First-principles data

Q: What does PBEsol give for IrPdSi₂ (#25)?
A: The lowest zone-centre optic mode frequency (negative when imaginary) is 111.7 1/cm.

Task: estimate the PBE result for TiPtSi (#216) (-0.8% (001) biaxial strain).
Answer: lowest zone-centre optic mode frequency (negative when imaginary) 250.3 1/cm, mean electronic dielectric constant ε_∞ 18.15 and polarization-averaged long-wavelength refractive index 4.260

Task: estimate the PET-OMat-S (machine-learned potential) result for CuNi₄AlSe₈ (#216).
Answer: lowest zone-centre optic mode frequency (negative when imaginary) 89.53 1/cm

Task: estimate the rigid-ion Morse (force field) result for a two-dimensional (2D) nanosheet of SnGeO₄.
Answer: lowest zone-centre optic mode frequency (negative when imaginary) 124.4 1/cm

Q: What does PET-OMat-S (machine-learned potential) give for silicon (#12) (ε_biax = +1.6% in the (001) plane, all other strains zero)?
A: The lowest zone-centre optic mode frequency (negative when imaginary) is 112.1 1/cm.

Task: estimate the r2SCAN result for SiGe (#8).
Answer: lowest zone-centre optic mode frequency (negative when imaginary) 66.21 1/cm

Q: What does PBE give for wurtzite magnesium telluride (#186) (wurtzite starting geometry)?
A: The lowest zone-centre optic mode frequency (negative when imaginary) is 39.29 1/cm and the mean electronic dielectric constant ε_∞ is 5.481.

Task: estimate the PBEsol result for MgZn₃Se₄ (#8).
Answer: lowest zone-centre optic mode frequency (negative when imaginary) 48.41 1/cm

Experiment gives unstrained SiC (4H, P63mc) an electronic permittivity of 6.78 (along c).
Task: estimate the PBEsol result for 4H-SiC (P63mc) (+1% uniaxial strain along [0001]).
Answer: lowest zone-centre optic mode frequency (negative when imaginary) 188.5 1/cm and mean electronic dielectric constant ε_∞ 7.208

Task: estimate the r2SCAN result for YSc₂In₂N₅ (#71).
Answer: lowest zone-centre optic mode frequency (negative when imaginary) 99.61 1/cm, mean electronic dielectric constant ε_∞ 8.698 and polarization-averaged long-wavelength refractive index 2.949

Task: estimate the r2SCAN result for C15 yttrium dialuminide (at p = 2 GPa).
Answer: lowest zone-centre optic mode frequency (negative when imaginary) 170.4 1/cm

Task: estimate the PBE+D3(BJ) result for zirconium silicon telluride (#129).
Answer: lowest zone-centre optic mode frequency (negative when imaginary) 91.33 1/cm

Q: What does PBE give for Al₂NP (#156) (+1.2% (0001) biaxial strain)?
A: The lowest zone-centre optic mode frequency (negative when imaginary) is 144.3 1/cm.

Task: estimate the r2SCAN result for Sc₃GaAlN₅ (#8).
Answer: lowest zone-centre optic mode frequency (negative when imaginary) 76.34 1/cm, mean electronic dielectric constant ε_∞ 8.029 and polarization-averaged long-wavelength refractive index 2.833

Q: What does PET-OMat-S (machine-learned potential) give for MnNiAsBr (P3m1)?
A: The lowest zone-centre optic mode frequency (negative when imaginary) is 51.71 1/cm.

Q: What does MACE-MPA-0 (machine-learned potential) give for Hf₃WO₈ (#47)?
A: The lowest zone-centre optic mode frequency (negative when imaginary) is -133.8 1/cm.

Task: estimate the PBE result for Ba₂TiSnO₆ (#38) (at the lattice parameters of Pb₂TiSnO₆).
Answer: lowest zone-centre optic mode frequency (negative when imaginary) -186.9 1/cm and mean electronic dielectric constant ε_∞ 5.180

Task: estimate the PET-OMAD-S (machine-learned potential) result for ScBN₂ (#156).
Answer: lowest zone-centre optic mode frequency (negative when imaginary) 103.9 1/cm

Q: What does EAM (force field) give for TiTaW (Imma)?
A: The lowest zone-centre optic mode frequency (negative when imaginary) is -86.54 1/cm.

Task: estimate the LDA result for InGaAsBi (Pmm2).
Answer: lowest zone-centre optic mode frequency (negative when imaginary) 32.33 1/cm

Q: What does PBE give for Ba₃ZrSn₂O₉ (#123)?
A: The lowest zone-centre optic mode frequency (negative when imaginary) is 70.37 1/cm, the mean electronic dielectric constant ε_∞ is 4.853 and the polarization-averaged long-wavelength refractive index is 2.203.

Q: What does EAM (force field) give for W₃Mo₃PtAg (#47)?
A: The lowest zone-centre optic mode frequency (negative when imaginary) is 69.57 1/cm.

Q: What does PET-OMat-S (machine-learned potential) give for ScCuSTe (#25) ([001] axis strained uniaxially by -2%)?
A: The lowest zone-centre optic mode frequency (negative when imaginary) is 82.62 1/cm.

Task: estimate the r2SCAN result for GeSi3 (Imm2) (+1.5% biaxial strain in the (010) plane).
Answer: lowest zone-centre optic mode frequency (negative when imaginary) 90.34 1/cm